Calculated properties

compound & space group & theory & result \\
\hline
C10H11BrN4 & P-1 & r2SCAN+rVV10 & V_zz at the Br nucleus 67.9 ×10²¹ V/m²; EFG asymmetry parameter η at the Br site 0.04; abs(C_Q) for Br 507 MHz; highest nuclear quadrupole resonance frequency of bromine 253 MHz \\
Y6Sb5Se & C2/m & r2SCAN+rVV10 & unscreened Drude plasma energy 3.10 eV; minimum Drude plasma frequency over polarization directions 3.03 eV; energy of the lowest-lying plasmon 0.82 eV; above-plasmon transparency window width 0.15 eV; fraction of incident sunlight absorbed by an opaque specimen 62 %; visible light transmission (VLT) through a 10 nm film 36 % \\